Calculated properties

HgBeS2 (I-42d); DFT-r2SCAN; conduction-band effective mass 0.24 m_0
BiIn2SbO8 (Immm); HISS+SOC; conduction-band effective mass 0.25 m_0
HfRbCsBr6 (I-4); DFT-PBEsol (remark: doubtful); conduction-band effective mass 1.35 m_0
SnMgAg2Cl6 (R3); DFT-HSE06; conduction-band effective mass 0.80 m_0
SbAsV2O8 (P2); DFT (LDA); conduction-band effective mass 1.22 m_0
Zn3PbSe2Te2 (R3m); HSEsol; conduction-band effective mass 0.51 m_0
MgZnIn4O8 (R3m); DFT-PBEsol; conduction-band effective mass 0.19 m_0
SrPdO3 (P6322); DFT-HSE06 (remark: doubtful); conduction-band effective mass 2.02 m_0
LaSi2NbO8 (I-4m2); DFT-PBEsol (remark: doubtful); conduction-band effective mass 3.51 m_0
Zn2MgBeS4 (P-42m); DFT-r2SCAN; conduction-band effective mass 0.26 m_0
AlInSc2N4 (R-3m); DFT-PBEsol; conduction-band effective mass 0.52 m_0
zirconium orthogermanate (Cmmm); rSCAN; conduction-band effective mass 0.40 m_0
AlIn3Sc2N6 (Cmmm); DFT-PBEsol; conduction-band effective mass 0.15 m_0
ZnMg3O2S2 (Pmm2); mBEEF; conduction-band effective mass 0.32 m_0
BeCd2MgTe4 (Pm); DFT-r2SCAN; conduction-band effective mass 0.15 m_0
Li2K2SSe (P4mm); BLYP; conduction-band effective mass 0.31 m_0